HSE06 on r2SCAN geometries run on a-InGaZnO (In:Ga:Zn = 5:1:6), O atom (bonded to 2 In and 2 Zn; 3.27 Å from the defect) at an O vacancy holding two H (charge +2; as one H on metal and a hydroxyl; the missing O was bonded to 4 Zn; nearest metals Zn at 1.9 Å, Zn at 1.9 Å, Zn at 2.0 Å, Zn at 2.0 Å and Ga at 3.6 Å) (remark: such values missed their lab check; a learned potential made the glass) finished: ¹⁷O QCC (C_Q) = 1.56 MHz
LAK on r2SCAN geometries run on a-InGaZnO (In:Ga:Zn = 1:4:1), O atom (bonded to 3 Ga and 1 Zn at 1.88 to 2.15 Å), pristine, quenched model 8 (remark: such values missed their lab check; a learned potential made the glass) finished: ¹⁷O QCC (C_Q) = -3.69 MHz
PBEsol ΔSCF on r2SCAN+rVV10 geometries run on hydroxylated wurtzite ZnO(0001) (5.6 bridging OH/nm²), C atom (in C2H5O; bonded to 3 H and C) of the adsorbed product of the step OH* + EtOH → OEt* + H2O, coverage 0.92 × 10¹⁴ cm⁻² (remark: not checked against measurements; the slab has an unscreened polarization field; the product may have lower forms) finished: ΔEB(C 1s) vs. CH3CH2OH(g) (C atom bonded to 3 H atoms and to C) = -2.00 eV
DFT (PBEsol) run on Al diffusion along the Σ11 (113)[1-10] symmetric tilt grain boundary in bcc Mo (remark: the same calculation in r2SCAN missed its lab check) finished: activation energy for diffusion along [11̄0] (including any defect formation energy) = 1.87 eV, activation energy for diffusion along [332̄] (including any defect formation energy) = 2.89 eV, minimum activation energy over directions, referenced to bulk diffusion = -2.40 eV, effective boundary activation energy with segregation, Qgb + E_seg, minus the bulk activation energy (lowest-Q direction) = -2.74 eV
HSE06 on r2SCAN+rVV10 geometries run on HfO₂:Ce (12.5 cat%) in the monoclinic P21/c phase, +2% biaxial strain relative to the polar phase's (111) plane, lowest-energy orientation for this phase, one Hf₂₈Ce₄O₆₄ SQS cell (remark: not checked against measurements) finished: HOMO offset relative to the polar Pca2_1 film, with levels aligned at the anions = -0.16 eV, conduction band minimum relative to that of the polar Pca21 film (aligned at the anions) = 0.21 eV
r2SCAN+rVV10 with PBEsol's Born charges and ε∞ run on (Y, Mo) co-doped anatase TiO₂ (2 Y_Ti + 1 Mo_Ti in 16 f.u.), minimum-energy configuration among those examined, no residual stress, sp. gr. P1, anatase parent-cell axes (a ≤ b), monodomain at constant strain and 0 K (remark: this method missed its lab check; the cell is polar, so this may be a frozen ferroelectric's response) finished: min. principal dielectric constant (static) = 22.4, middle eigenvalue of the static dielectric tensor = 42.9, static dielectric constant κ along the highest-permittivity principal axis = 47.2
r2SCAN molecular dynamics run on α-cristobalite SiO2(101) with 4.9 Cl per nm², one impact of a neutral 25 eV Ar atom, incident along the normal, on a line that passes 1.52 Å from Cl 1.5 Å above the top and 1.48 Å from Si 0.5 Å below the top, slab at 0 K (remark: one trajectory, not a mean) finished: kinetic energy of the remaining atoms at the end of the simulation (237 fs) = 9.13 eV, end-of-run PE gain (after 237 fs) = 10.47 eV, time-integrated power lost through damping to the surrounding solid at the end of the 237 fs trajectory = 5.45 eV
HISS run on interstitial hydrogen close to the interface of a HfO₂/SiO₂ bilayer on (001)-oriented Si₀.₇₅Ge₀.₂₅ biaxially strained to the Si lattice constant, 0.3 Å into the amorphous SiO2 from interface 4, the lower (001) face of Si0.75Ge0.25 against SiO2, bonded to 1 O at charge +1, bonded to 1 Si at charge -1, Fermi level at the VBM of Si0.75Ge0.25, against H2 molecules (remark: one site in one model; its rebonding leaves an atom further out short of a bond; not checked against measurements) finished: ΔHf (q = 0) = 1.22 eV
r2SCAN+rVV10 on rescaled r2SCAN geometries run on Ru (P63/mmc), S trapped at a vacancy, vacancies in equilibrium, under 1 bar of S2, if no compound forms (remark: not checked against measurements) finished: log₁₀ ceq (dissolved S atoms per host atom, T = 100 °C) = -18.8, log₁₀ ceq (dissolved S atoms per host atom, T = 400 °C) = -12.0, log₁₀ ceq (dissolved S atoms per host atom, T = 800 °C) = -8.7
r2SCAN ΔSCF on r2SCAN+rVV10 geometries run on hydroxyl-covered monoclinic HfO₂(001) with a bridging OH density of 7.6 × 10¹⁴ cm⁻², O atom (in C7H12HfNO; bonded to H and Hf, and to Hf of the surface) of the adsorbed product of the step O-Hf(C5H5)(NMe2)2* + H2O → O-Hf(C5H5)(NMe2)(OH)* + HNMe2 (earlier: HfCp(NMe2)3 binds at O-H and loses NMe2 as HNMe2), coverage 0.95 × 10¹⁴ cm⁻² (remark: not checked against measurements; the product may have lower forms) finished: XPS chemical shift of O 1s vs. O bonded to 2 H in H₂O(g) = -3.07 eV, initial-state O 1s chemical shift referenced to O bonded to 2 H atoms in the free H₂O molecule = 0.25 eV, O 1s core-level shift minus its initial-state part, relative to O bonded to 2 H in gas-phase H₂O = -3.32 eV
PBEsol (partly with r2SCAN force constants) + T-matrix and Boltzmann transport run on alpha-gallium oxide (R3̄c), interstitial Ni atom (Niᵢ), defect charge +2, spin moment 2 μB, concentration 1·10²⁰ cm⁻³, neglecting scattering by free electrons and holes (remark: the same calculation in r2SCAN missed its lab check on dopants that give free carriers; the defect's scattering is probably a little low; leaves out scattering by the defect's spin or reorientation) finished: mean defect scattering rate of 1.5 THz phonons = 5.6 ns⁻¹, mean defect scattering rate of 2 THz phonons = 20 ns⁻¹, mean defect scattering rate of 3 THz phonons = 150 ns⁻¹, mean defect scattering rate of 4 THz phonons = 130 ns⁻¹, mean defect scattering rate of 6 THz phonons = 140 ns⁻¹, mean defect scattering rate of 8 THz phonons = 170 ns⁻¹
r2SCAN ΔSCF on r2SCAN+rVV10 geometries run on clean NiSi(010) (Pnma setting, b the shortest axis), C atom (bonded to O and Ni, and to Si of the surface) of intact adsorbed Ni(CO)4, coverage 0.89 × 10¹⁴ cm⁻² (remark: its lab check passed, but had no case like this; the thin slab distorts; the surface is metastable, as it has a lower form; partly dissociated, with a bond stretched by over 18%; at best metastable, as a reacted form is lower) finished: binding energy of the C 1s photoemission line (zero at the Fermi level, calibrated using one measured line) = 285.60 eV
PBEsol ΔSCF on r2SCAN geometries run on diamond (carbon), Be–O complex (BeC–OC), charge -2, atom: O with 2 C at 1.43 Å and 1 Be at 1.59 Å, part of the defect (remark: such values missed their lab check; one k-point can split like atoms by about 0.3 eV) finished: O 1s BE shift referenced to the O_i defect with charge 0 = -0.80 eV
rev-vdW-DF2 run on elementary step CHC* + * → CH* + C* on Ir(100) (remark: not checked against measurements) finished: energy change of the surface reaction, each species adsorbed on its own = -0.58 eV
DLPNO-CCSD(T)/CBS//B3LYP-D4 plus ωB97M-V/SMD solvation run on aqueous-phase Si–N bond breaking by HF in silicon nitride modeled by the SiF₃-NHSiH₃ cluster, 1 additional explicit water molecule(s), etchant 1 mol/L, associative pathway (remark: this method missed its lab check; the change with temperature is unreliable; rough, as its top isn't a saddle; ωB97M-V's Si-N barriers are far below those from measured etch rates) finished: common logarithm of the transition-state theory (TST) rate per bond per second in 1 molar etchant at 80 °C = 3.2
RPBE//rev-vdW-DF2 run on reaction Al(CH3CH(CH2)CH3)* → Al* + CH3CH(CH2)CH3* on Al/Cu-terminated η2-CuAl(001) (axes b < c < a) (remark: this method puts whole depositions too far uphill) finished: energy change of the surface reaction, each species adsorbed on its own = 0.01 eV
r2SCAN on r2SCAN+rVV10 geometries run on amorphous GeSe2, reaction Se-Se + CH3OH → Se-OCH3 + H-Se of one molecule with one Se-Se bond, at one 2.31 Å bond picked for a low product, with the attacked Se bonded to 1 Se and 1 Ge, and the leaving Se to 1 Se and 1 Ge at an angle of 108° to the bond (remark: the same calculation in r2SCAN+rVV10 missed its lab check on reaction energies; a learned potential made the glass) finished: energy of reaction from the separated gas molecule and glass, negative when energetically favored = 1.01 eV
DFT (PBEsol) run on aluminum at the Σ9 (114)[11̄0] symmetric tilt grain boundary in bcc tungsten, Γ = 1/0.85 atoms/nm² (remark: only its sign in r2SCAN was checked against measurements) finished: change in ideal work of separation per segregant atom, Rice-Wang thermodynamic model, segregant at its most favourable site on either fracture surface (negative if embrittling) = -1.33 eV
PBEsol on r2SCAN geometries run on single interstitial Na atom in a-Ta₃₆Si₁₄N₅₀, relaxation started from the biggest holes in the network, averaged over sites (remark: the same calculation in r2SCAN missed its lab check; a learned potential made the glass; the glass settled further at some sites; an estimate, as the glass settled further at some sites; other atoms move most in some hops; single hops understate the barrier to diffusion) finished: solution energy at the transition state of the lowest-barrier hop (bulk Na reference) = 2.05 eV
DFT (r2SCAN) run on Cu diffusion within the Σ5 symmetric tilt grain boundary with (310) boundary plane and [001] tilt axis in fcc Rh (remark: this method missed its lab check) finished: substitutional copper energy relative to the most stable copper state there = 0.00 eV, energy of the Cu–vacancy complex on Rh sites above the most stable Cu configuration there = 1.30 eV, excess energy of interstitial or interstitialcy Cu over the most favorable Cu state there = 0.44 eV
PBEsol ΔSCF on r2SCAN+rVV10 geometries run on Si0.5Ge0.5(100)-(2×1), with one Cl on each dimer atom, surface Cl atom (bonded to Ge, and to Ga of the adsorbate; 0.2 Å above the adsorbate-free surface's top heavy atom) beside reacted GaMe3 (split into C2H6ClGa (with Cl from the slab, on Cl) and CH3 (on Ge)), coverage 0.82 per nm² (remark: its lab check passed, but had no case like this; one random arrangement of the alloy; other products may be lower) finished: Cl 2p3/2 BE (vs. E_vac of the adsorbate-free surface, one-point calibration to experiment) = 204.70 eV
DD-r2SCAN + one-dimensional multiphonon theory with HSE06 coupling run on rutile germanium dioxide (P4₂/mnm), Sc dopant on a Ge site (ScGe), spin-polarized, total moment 1 μB at charge state 0 and 0 μB at charge state -1 (remark: the carrier changes its orbital on the way; from an extrapolated curve; near or past the s-wave limit, so it only shows fast capture; such values missed their lab check badly, and real capture can be far faster) finished: hole capture cross section by direct multiphonon emission at 300 K for the defect in charge state -1 = 1.1e-12 cm²
r2SCAN ΔSCF on r2SCAN+rVV10 geometries run on hydroxyl-covered monoclinic ZrO₂(1̄11) with a bridging OH density of 4.5 × 10¹⁴ cm⁻², surface O atom (bonded to H and Zr, and to Mg of the adsorbate; 0.5 Å above the adsorbate-free surface's top heavy atom) beside intact adsorbed MgCp2, coverage 0.75 × 10¹⁴ cm⁻² (remark: its lab check passed, but had no case like this; partly dissociated, with a bond stretched by over 18%; a bond of the surface opens) finished: O 1s BE (vs. E_vac of the adsorbate-free surface, one-point calibration to experiment) = 536.12 eV, oxygen 1s core-electron binding energy shift (ΔCEBE) from the same level in the substrate = 1.46 eV, O 1s initial-state shift vs. the substrate line = 0.28 eV, ΔBE_final(O 1s) vs. substrate peak = 1.18 eV
r2SCAN+rVV10 run on clean (2 × 1) Si(001) surface, gain peak (mostly the symmetric Ge-H stretch of GeH3 bonded to Ge) in the infrared difference spectrum (after less before, reacting groups only, field normal to the surface, 20 cm-1 line width) of the step GeH4(g) → GeH3* + H* (at neighbouring atoms of two dimers in one row (bare Si and bare Ge)), 2.4 nm² supercell (remark: not checked against measurements; the product may have lower forms) finished: per-cell gain in infrared absorption intensity, given as that of one equally tall line = 32 km/mol
transition-state theory on HSE06-D3(BJ)//r2SCAN+rVV10 run on hydroxylated rutile SnO2(110), with 4.7 terminal OH and 4.7 bridging OH per nm², reaction O-Sn(OMe)3* + H2O → O-Sn(OH)(OMe)2* + MeOH (co-reactant's ligand exchange; following O-H* + Sn(OMe)4 → O-Sn(OMe)3* + MeOH; the grafted Sn is bonded to one O and one OH of the surface), 1.29 nm² surface cell (remark: r2SCAN+rVV10 missed its lab check on barriers; a barrierless path may exist; a lower path may exist; sensitive to the slab's thickness; the products lie above the transition state; the starting surface has a lower form) finished: log10 of the reaction rate per free site (s⁻¹) from the gas phase at 1 Torr and 200 °C = 4.9, log10 of the reaction rate per free site (s⁻¹) from the gas phase at 1 Torr and 300 °C = 4.3, log10 of the reaction rate per free site (s⁻¹) from the gas phase at 1 Torr and 400 °C = 4.0, log10 of the rate constant (s⁻¹) for reaction from the adsorbed state at 100 °C = 7.8, log10 of the rate constant (s⁻¹) for reaction from the adsorbed state at 200 °C = 8.9, log10 of the rate constant (s⁻¹) for reaction from the adsorbed state at 300 °C = 9.7
RPBE on r2SCAN geometries run on tungsten carbide (P6̄m2), K dopant on a W site (KW), chemical potentials bounded by the elemental phases or spontaneous vacancy formation, competing compounds not considered (remark: not checked against measurements; may not be converged with the cell's size) finished: K impurity formation energy in the W-rich limit, referenced to bulk K = 11.05 eV, K impurity formation energy in the C-rich limit, referenced to bulk K = 10.65 eV
r2SCAN molecular dynamics run on 4H-SiC(0001), with one OH on each top Si atom, recoil ejection of C from the surface, kick along the outward normal to the C atom, which has 4 C-Si bonds to the surface and lies 2.67 Å below the highest atom, 0.98 nm² cell at 0 K (remark: not checked against measurements; it passes close to another atom; from the kinematics of one elastic head-on hit from behind, so not a sputtering threshold) finished: minimum He ion energy needed to transfer the threshold recoil energy = 27.1 eV, minimum Ne ion energy needed to transfer the threshold recoil energy = 21.7 eV, minimum Ar ion energy needed to transfer the threshold recoil energy = 28.6 eV, minimum Kr ion energy needed to transfer the threshold recoil energy = 46.3 eV, minimum Xe ion energy needed to transfer the threshold recoil energy = 66.2 eV, electron energy Ee required to produce the threshold recoil in a head-on elastic collision = 101 keV
r2SCAN ΔSCF run on cadmium telluride, F dopant on a Te site (FTe), charge -1, atom: F with 2 Cd at 2.21 to 2.22 Å, part of the defect (remark: such values missed their lab check, which had only other elements) finished: F 1s core-level binding energy shift relative to substitutional F on the Te site in charge state +1 = -0.73 eV, initial-state F 1s binding-energy shift with respect to the F_Te defect with charge +1 = -0.52 eV, final-state screening term in ΔEB(F 1s) relative to F_Te(q = +1) = -0.21 eV
ωB97M-V//ωB97X-D3(BJ) run on gaseous Co(CH3CH(CH3)O)(acac), acac: acetylacetonate finished: ground-state spin multiplicity (2S+1) = 4
DFT (r2SCAN) run on α-alumina, C–C complex (CAl–CO), charge 0, C1 symmetry, local vibrational mode: the highest of 3, shared by the defect's C and C finished: modal KE fraction on the other defect C = 0.62, kinetic energy distribution (KED) fraction for one of the two C atoms in the defect = 0.35, angle between the c axis and the displacement of the other of the two C atoms in the defect = 89 deg
rev-vdW-DF2 run on SiH2I2 adsorbed on Ru/Si-terminated CsCl-type RuSi(110) precovered with 16.5 Ru per nm², 0.97 nm² cell (remark: the program warned about an electronic state; an adsorbed state may be short-lived; it may split as it lands) finished: d_min(I–Ru), adsorbate I to surface Ru = 2.67 Å, intramolecular I–Si bond length of the adsorbed species = 2.51 Å, intramolecular Si–H bond length of the adsorbed species = 1.49 Å
HSE06 on r2SCAN geometries run on amorphous In2O3, H atom (of a hydroxyl; nearest O at 0.974 and 2.34 Å; its O has In at 2.11 Å (which has 6 O), In at 2.20 Å (6 O), In at 2.33 Å (6 O)) at interstitial H (charge +1; as a hydroxyl; nearest metals In at 2.5 Å, In at 2.6 Å, In at 2.6 Å, In at 3.0 Å and In at 3.4 Å) (remark: such values missed their lab check, which had only other elements; a learned potential made the glass) finished: C_Q(²H) = 0.275 MHz, ηQ = 0.04